Calculated properties

Crystal; System; Functional; EA [eV]
MgCdS2; (010) film, about 13 Å thick, with Sn for the outermost Mg; r2SCAN; 3.23